Calculated properties

At the HSE06 on r2SCAN geometries level, Zn2SnO4 (P4122) doped to 1.5×10²¹ cm⁻³ with Cl on the O sublattice (3.12% of sites) (neutral dopants in a periodic supercell, site with 3 Zn and 1 Sn neighbours, lattice fixed at the undoped host's r2SCAN values, site symmetry 1, without spin-orbit coupling) (remark: not checked against measurements) shows an impurity scattering potential for electrons (rms matrix element times cell volume) at q = 0.81 Å⁻¹ and 1.69 eV from the conduction band edge of 14 eV Å³.

According to LAK on r2SCAN geometries, W_Ti-doped cubic SrTiO3 (Pm-3m) at 3.7% Ti-site occupancy (6.2×10^20 cm^-3) (periodic charge-neutral doping, pristine r2SCAN lattice constants, SOC not included) (remark: not checked against measurements) has an impurity scattering potential for electrons (rms matrix element times cell volume) at q = 0.54 Å⁻¹ and 0.04 eV from the conduction band edge of 100 eV Å³.